Computed values

| crystal | space group | system | method | remark | result |
|---|---|---|---|---|---|
| Si diffusion into the Ta(110) surface | - | 1.6 Si atoms/nm², from its most stable site on the surface to that 2.15 to 4.3 Å deep | r²SCAN+rVV10 + harmonic transition-state theory on rescaled rev-vdW-DF2 geometries and vibrations | not checked against measurements; the saddle leads to a state with a displaced host atom | log₁₀(k/s⁻¹) at 200 °C -33.5; log₁₀(k/s⁻¹) at 300 °C -25.5; log₁₀(k/s⁻¹) at 400 °C -19.9 |
| reaction Be(OH)(g) + e⁻ → Be⁺(g) + OH(g) + 2e⁻ | - | - | PBE0-D3(BJ)//ωB97X-D3(BJ) | not checked against measurements | 0 K thermochemical threshold energy 13.64 eV |
| amorphous multicomponent oxide with In, Ga and Zn cations in a mole ratio of 2:1:1 | - | O atom (bonded to 2 In and 1 Ga at 1.85 to 2.09 Å), defect-free, quenched sample 7 | HSE06 on r²SCAN geometries | such values missed their lab check; a learned potential made the glass | ¹⁷O quadrupole coupling constant (C_Q) 4.88 MHz |
| the gas-phase reaction Al(CH3)ClF → AlCl + CH3F | - | - | CCSD(T)//PBE0-D3(BJ) | not checked against measurements | reaction enthalpy at 298 K 344.1 kJ mol⁻¹ |
| amorphous hydrogenated silicon carbonitride (a-SiCN:H) containing 39 at.% hydrogen (Si$_{36}$N$_{22}$C$_{28}$H$_{54}$ model) | - | one HF molecule, at one cell's lowest site, centred 1.76 Å from the nearest atom of the undisturbed glass, closest contact H to N 1.41 Å | r²SCAN on r²SCAN+rVV10 geometries | not checked against measurements; the glass is a bond-switching model; for the intact gas, which may also react with the glass | gas insertion energy E$_{ins}$ (w.r.t. the free gas, negative for binding) -0.63 eV |
| P42/nmc tetragonal Hf$_{0.5}$Zr$_{0.5}$O$_2$ containing 6.25% cerium on the metal sites | - | clamped to the polar phase's (111) plane at -2% biaxial strain, in its own lowest orientation, one quasi-random Hf15Zr15Ce2O64 cell | LDA | not checked against measurements; the tetragonal cell is distorted, and is tetragonal only on average | theoretical electronic band gap (counting any defect levels) 2.3 eV |
| rutile SnO2 | P42/mnm | interstitial O, charge +1, spin 1/2, about C1 symmetry, nucleus: O with 1 O at 1.31 Å and 2 Sn at 2.09 to 2.34 Å, part of the defect and with the most spin, mean of 2 alike | HSE06 | - | ¹⁷O A$_{iso}$ -43.2 MHz; ¹⁷O axial hyperfine parameter b with A∥ = a + 2b -84.2 MHz; ∫(ρ↑ − ρ↓) dV over the atom's Voronoi cell 0.466 electrons; s contribution to the site's PAW-sphere spin magnetisation 0.008 electrons; p-projected spin magnetization within the atom's PAW sphere 0.393 electrons |
| bare (110) face of molybdenum | - | reaction triazole → C2H2N3* + H* (by C-H scission; triazole = 1,2,4-triazole), 1.12 nm² cell | r²SCAN+rVV10 | - | d$_{TS}$(C–H) of the bond cleaved in the reaction 1.32 Å; lower limit on the imaginary-mode wavenumber at the TS 165 1/cm |